Compound & Space group & Functional & Energy relative to the Ibam structure [meV/atom] \\
\hline
trigonal beryllium dichloride & P$\bar{3}$m1 & r2SCAN+D3(BJ) & 255.2 \\